Calculated properties

Task: estimate the GW (G₀W₀@r2SCAN) result for TiSi2O6 [C2/c].
Answer: calculated least direct gap 6.37 eV, quasiparticle weight at valence top 0.77 and quasiparticle weight at conduction bottom 0.74

Task: estimate the HSE06 result for Rb2KAg3As2 [R-3m].
Answer: calculated least direct gap 1.92 eV and calculated band gap with spin-orbit coupling 1.84 eV